DFT results

Compound & Space group & Case & Functional & Remark & Result & measured \\
\hline
Zr5Al2B3 & R-3m & at the lattice parameters of Zr5Al2C3 & HSE & - & near-Fermi-level density of states (DOS, window half-width ≈ 0.2 eV) 0.491 states/eV per atom & - \\
Y3Ru2Zn4 & C2/m & - & GGA-PBEsol & - & near-Fermi-level density of states (DOS, window half-width ≈ 0.2 eV) 0.550 states/eV per atom & - \\
inverse Heusler Fe2CoGe & - & under uniaxial strain of +2% in the [001] direction & WC & - & near-Fermi-level density of states (DOS, window half-width ≈ 0.2 eV) 0.466 states/eV per atom; mean Fermi speed 3.810 10⁵ m/s; spin polarization around the Fermi energy 32.87 %; largest on-site spin moment 2.600 Bohr magnetons & - \\
Ir7Al3 & C2/m & biaxially strained by +1% in the (010) plane & r²SCAN & - & near-Fermi-level density of states (DOS, window half-width ≈ 0.2 eV) 0.508 states/eV per atom; energy difference ΔE with respect to the unstrained lattice 3.728 meV/atom; average in-plane stress (tensile positive) 4.106 GPa & - \\
Sr2PtCu & P63/mmc & - & LDA & - & near-Fermi-level density of states (DOS, window half-width ≈ 0.2 eV) 0.677 states/eV per atom & - \\
Cu5Zn2Al & I4/mmm & - & vdW-DF2 & - & near-Fermi-level density of states (DOS, window half-width ≈ 0.2 eV) 0.273 states/eV per atom & - \\
BaAlBr6 & Fm-3m & 6 GPa & LDA & - & near-Fermi-level density of states (DOS, window half-width ≈ 0.2 eV) 0.873 states/eV per atom & - \\
CuS & C2/m & - & r²SCAN & - & near-Fermi-level density of states (DOS, window half-width ≈ 0.2 eV) 0.343 states/eV per atom; mean Fermi speed 4.851 10⁵ m/s & - \\
tetragonal Sr2CoOsO6 & - & - & r²SCAN & - & near-Fermi-level density of states (DOS, window half-width ≈ 0.2 eV) 0.687 states/eV per atom; spin polarization around the Fermi energy 24.81 %; largest on-site spin moment 2.789 Bohr magnetons & - \\
FeCo5Al2 & I4/mmm & - & GGA-PBEsol & - & near-Fermi-level density of states (DOS, window half-width ≈ 0.2 eV) 0.899 states/eV per atom; spin polarization around the Fermi energy -57.16 %; largest on-site spin moment 2.672 Bohr magnetons & - \\
In7Te & Fm-3m & under uniaxial strain of -0.8% in the [111] direction & LDA & doubtful: the k-mesh, or the interpolation on it, may be too coarse & near-Fermi-level density of states (DOS, window half-width ≈ 0.2 eV) 0.378 states/eV per atom & - \\
OsCoSn4 & I422 & - & HSE & - & near-Fermi-level density of states (DOS, window half-width ≈ 0.2 eV) 0.260 states/eV per atom & - \\
Sr2Pd3CuBi4 & P-4m2 & under uniaxial strain of -0.8% in the [100] direction & r²SCAN & - & near-Fermi-level density of states (DOS, window half-width ≈ 0.2 eV) 0.427 states/eV per atom; energy difference ΔE with respect to the unstrained lattice 0.009 meV/atom; σ_uniaxial (tensile > 0) -0.207 GPa & - \\
Ir6InAl & P4/mmm & - & SG4 & - & near-Fermi-level density of states (DOS, window half-width ≈ 0.2 eV) 1.032 states/eV per atom & - \\
In2PbFeCl6 & R-3 & under uniaxial strain of -1.6% in the [11-20] direction & MS-B86bl & - & near-Fermi-level density of states (DOS, window half-width ≈ 0.2 eV) 0.519 states/eV per atom; spin polarization around the Fermi energy -100 %; largest on-site spin moment 3.534 Bohr magnetons & - \\
FeCoPI & - & sheet & LDA & doubtful & near-Fermi-level density of states (DOS, window half-width ≈ 0.2 eV) 0.519 states/eV per atom & - \\
Ca3CoC4 & C2/m & - & optB86b-vdW & - & near-Fermi-level density of states (DOS, window half-width ≈ 0.2 eV) 0.316 states/eV per atom & - \\
WGe2 & I4/mmm & - & LDA+SOC & - & near-Fermi-level density of states (DOS, window half-width ≈ 0.2 eV) 0.289 states/eV per atom; mean Fermi speed 4.403 10⁵ m/s & - \\
V7Mn & I4/mmm & - & HSE & - & near-Fermi-level density of states (DOS, window half-width ≈ 0.2 eV) 0.949 states/eV per atom & - \\
MnFe2Pb3 & Cmmm & - & r²SCAN & - & near-Fermi-level density of states (DOS, window half-width ≈ 0.2 eV) 0.488 states/eV per atom; spin polarization around the Fermi energy -12.73 %; polycrystalline shear modulus in the Voigt-Reuss-Hill approximation 33.01 GPa; Hill Young's modulus EH 84.55 GPa; largest on-site spin moment 3.778 Bohr magnetons; Poisson's ratio (Voigt–Reuss–Hill average) 0.281 & - \\
Pd5GaP & P4/mmm & - & HSEsol & - & near-Fermi-level density of states (DOS, window half-width ≈ 0.2 eV) 0.092 states/eV per atom & - \\
Co2Pd2Pt & I4mm & at the lattice parameters of Co2Pd2Ni & GGA-PBEsol & - & near-Fermi-level density of states (DOS, window half-width ≈ 0.2 eV) 1.092 states/eV per atom; spin polarization around the Fermi energy -29.58 %; largest on-site spin moment 1.758 Bohr magnetons; M_orb for the most magnetic atomic species 0.056 Bohr magnetons & - \\
cubic CoO & Fm-3m & biaxially strained by -1.6% in the (110) plane & PBEsol+SOC & not the ground state & near-Fermi-level density of states (DOS, window half-width ≈ 0.2 eV) 1.873 states/eV per atom; largest on-site spin moment 2.375 Bohr magnetons; max. abs. orbital moment on a single atom 0.191 Bohr magnetons & unstrained CoO (rock salt, Fm-3m): ordered moment = 3.8 μB (for Co) \\
Nb5Mo3 & P4/mmm & - & LDA & doubtful: the k-mesh, or the interpolation on it, may be too coarse & near-Fermi-level density of states (DOS, window half-width ≈ 0.2 eV) 0.750 states/eV per atom & - \\